[DFT-HSE06] β-Ga2O3, indium on the gallium site (In_Ga), on the 4i site with 6 O neighbours at a mean 2.00 Å (remark: this charge state isn't settled): distance from the In atom to its nearest neighbour, O (charge +1) = 2.07 Å, displacement of the In atom from the lattice site (charge +1) = 0.07 Å, distance from the In atom to its nearest neighbour, O (charge 0) = 2.07 Å, displacement of the In atom from the lattice site (charge 0) = 0.04 Å
[DD-RSH-CAM] anatase TiO2 [I41/amd], indium on the titanium site (In_Ti) (remark: this charge state isn't settled): distance from the In atom to its nearest neighbour, O (charge -1) = 2.08 Å, displacement of the In atom from the lattice site (charge -1) = 0.00 Å